Computed values

Te4Se5 [P1] was studied in SevenNet-l3i5+D3(BJ) (machine-learned potential), where its arithmetic mean of the Voigt and Reuss shear moduli equals 7.29 GPa, its isotropic Young's modulus in the Voigt–Reuss–Hill (VRH) scheme equals 20.02 GPa, its maximum phonon frequency at Γ (simulation cell) equals 215.0 cm⁻¹, its VRH Poisson's ratio equals 0.374, its longitudinal sound speed in the polycrystalline material equals 2.478 km s⁻¹ and its transverse sound velocity vt of the polycrystalline aggregate equals 1.113 km s⁻¹. Within PET-OMat-S (machine-learned potential), Pd2AgSn2 [P3m1] is found to have an arithmetic mean of the Voigt and Reuss shear moduli of 25.95 GPa, an isotropic Young's modulus in the Voigt–Reuss–Hill (VRH) scheme of 71.44 GPa, an elastic stiffness coefficient c11 of 135.3 GPa, an elastic stiffness coefficient c12 of 86.43 GPa, an elastic stiffness coefficient c13 of 70.18 GPa and an elastic stiffness coefficient c33 of 143.4 GPa. antiperovskite Ca3SnO was studied in MACE-MPA-0 (machine-learned potential), where its arithmetic mean of the Voigt and Reuss shear moduli equals 44.41 GPa, its isotropic Young's modulus in the Voigt–Reuss–Hill (VRH) scheme equals 107.2 GPa, its elastic stiffness coefficient c11 equals 105.8 GPa, its elastic stiffness coefficient c12 equals 38.39 GPa, its elastic stiffness coefficient c44 equals 53.42 GPa and its VRH Poisson's ratio equals 0.206. Al7P3Sb2As2 [P1] was studied in GFN1-xTB (tight binding), where its arithmetic mean of the Voigt and Reuss shear moduli equals 30.10 GPa, its isotropic Young's modulus in the Voigt–Reuss–Hill (VRH) scheme equals 79.03 GPa and its maximum phonon frequency at Γ (simulation cell) equals 426.5 cm⁻¹. Si3Ge [P-4m2] was studied in SevenNet-l3i5 (machine-learned potential), where its arithmetic mean of the Voigt and Reuss shear moduli equals 44.19 GPa, its isotropic Young's modulus in the Voigt–Reuss–Hill (VRH) scheme equals 113.1 GPa, its enthalpy of mixing ΔH_mix with respect to pure Fd-3m silicon and Fd-3m germanium equals 7.789 meV per atom, its VRH Poisson's ratio equals 0.280, its longitudinal sound speed in the polycrystalline material equals 6.857 km s⁻¹ and its transverse sound velocity vt of the polycrystalline aggregate equals 3.792 km s⁻¹. Hf5ZrGa2N2 [Cm] was studied in PET-MAD-S 1.6 (machine-learned potential), where its arithmetic mean of the Voigt and Reuss shear moduli equals 86.62 GPa, its isotropic Young's modulus in the Voigt–Reuss–Hill (VRH) scheme equals 212.3 GPa and its maximum phonon frequency at Γ (simulation cell) equals 521.0 cm⁻¹. In5GaP3As3 [P31m] was studied in PBE (remark: doubtful), where its arithmetic mean of the Voigt and Reuss shear moduli equals 26.43 GPa, its isotropic Young's modulus in the Voigt–Reuss–Hill (VRH) scheme equals 68.35 GPa, its VRH Poisson's ratio equals 0.293, its empirical Vickers hardness estimate equals 3.991 GPa, its longitudinal sound speed in the polycrystalline material equals 4.276 km s⁻¹ and its transverse sound velocity vt of the polycrystalline aggregate equals 2.314 km s⁻¹. ordered Mg0.2Zn0.8O [R3m] was studied in SevenNet-0+D3(BJ) (machine-learned potential), where its arithmetic mean of the Voigt and Reuss shear moduli equals 37.17 GPa, its isotropic Young's modulus in the Voigt–Reuss–Hill (VRH) scheme equals 102.0 GPa, its elastic stiffness coefficient c11 equals 202.1 GPa, its elastic stiffness coefficient c12 equals 106.4 GPa, its elastic stiffness coefficient c13 equals 90.34 GPa and its elastic stiffness coefficient c33 equals 215.0 GPa. In2GaAl2PAs4 [Cm] was studied in PET-OMAD-S (machine-learned potential), where its arithmetic mean of the Voigt and Reuss shear moduli equals 31.44 GPa, its isotropic Young's modulus in the Voigt–Reuss–Hill (VRH) scheme equals 80.83 GPa, its maximum phonon frequency at Γ (simulation cell) equals 404.6 cm⁻¹ and its energy of mixing ΔE_mix (reference states: In3Al2PAs4 and Ga3Al2PAs4, both in space group Cm) equals 5.813 meV per atom. YScTa2O8 [P2] was studied in SevenNet-0 (machine-learned potential), where its arithmetic mean of the Voigt and Reuss shear moduli equals 53.91 GPa, its isotropic Young's modulus in the Voigt–Reuss–Hill (VRH) scheme equals 143.8 GPa, its maximum phonon frequency at Γ (simulation cell) equals 784.6 cm⁻¹, its VRH Poisson's ratio equals 0.334, its longitudinal sound speed in the polycrystalline material equals 5.621 km s⁻¹ and its transverse sound velocity vt of the polycrystalline aggregate equals 2.807 km s⁻¹. Within EAM (force field), Fe2PtNi [Pmmm] is found to have an arithmetic mean of the Voigt and Reuss shear moduli of 42.66 GPa and an isotropic Young's modulus in the Voigt–Reuss–Hill (VRH) scheme of 117.9 GPa. SnSi3 [P3m1] was studied in r2SCAN, where its arithmetic mean of the Voigt and Reuss shear moduli equals 52.16 GPa, its isotropic Young's modulus in the Voigt–Reuss–Hill (VRH) scheme equals 127.5 GPa, its elastic stiffness coefficient c11 equals 152.9 GPa, its elastic stiffness coefficient c12 equals 41.57 GPa, its elastic stiffness coefficient c13 equals 29.13 GPa and its elastic stiffness coefficient c33 equals 184.4 GPa.